Simulation summary

DD-RSH-CAM predicts that Li_Zn in zinc telluride has a transition level above valence band (0/-1) of 0.07 eV and a transition level below conduction band (0/-1) of 2.73 eV. Experimentally, ZnTe (F-43m) has a defect level above the valence band of 60.5 meV (for Li, acceptor) and a defect level above the valence band of 58 meV (for Li, acceptor, cation site).
r2SCAN with HSE06 band edges predicts that N_O in KNd(SO4)2·H2O (P21/c) (site 4e at 0.3 0.54 0.53) (remark: 4f levels left out) has a transition level above valence band (+1/0) of 2.18 eV, a transition level below conduction band (+1/0) of 5.35 eV, a transition level above valence band (0/-1) of 3.52 eV and a transition level below conduction band (0/-1) of 4.01 eV.